First-principles data

crystal, space group, method, D(E) averaged from about 0.2 eV below to about 0.2 eV above EF [states/eV per atom]
ZnAuGe2, Pmn21, GGA-PBEsol, 0.406